Computed values

Calculations on the Y–Zn complex (Y_Al–Zn_Al) in aluminum nitride (charge +1, spin 1, about C1 symmetry, nucleus: Al with 4 N at 1.87 to 1.91 Å, 4.34 Å from the atom with the most spin) with r²SCAN on HSE06 geometries yield a quadrupole coupling constant CQ(²⁷Al) of 4.50 MHz and a Voronoi spin population of the atom of -0.003 electrons.